{"compound": "BaGa4O7", "space_group": "P63/m", "method": "r2SCAN, without spin-orbit coupling, over all directions", "mean electron mass [m_e]": 0.32}